Simulation summary

## Hf0.25Zr0.75O2 in the tetragonal P42/nmc structure with Sr replacing 6.25% of the cations, charge-balanced by vacancies on 3.12% of the O sites, fully relaxed, single Zr23Hf7Sr2O62 SQS
r²SCAN+rVV10 results
remark: the tetragonal cell is distorted, and is tetragonal only on average; nearer to cubic than to tetragonal
O effective coordination number: 3.4
average bond length of O: 2.153 Å

## vacancy-compensated antipolar Pbca-ZrO2 (12.5 cation% Y, 6.25 cation% Ge, 3.12% of O sites vacant), fully relaxed, single Zr26Y4Ge2O62 SQS
r²SCAN+rVV10 results
O effective coordination number: 3.2
average bond length of O: 2.118 Å

## cation–anion codoped Pca2₁ Hf0.5Zr0.5O2 (Al on 3.12% of cation sites, H on 1.56% of anion sites), fully relaxed, single Zr16Hf15AlO63H SQS
r²SCAN+rVV10 results
O effective coordination number: 3.4
average bond length of O: 2.127 Å
H effective coordination number: 2.9
average bond length of H: 2.047 Å

## cation-deficient rocksalt Zn0.67Mg0.33O with 2.08% Zr and 2.08% compensating vacancies on the cation sublattice, fully relaxed, single Zn30Mg16ZrO48 SQS
r²SCAN+rVV10 results
O effective coordination number: 5.8
average bond length of O: 2.116 Å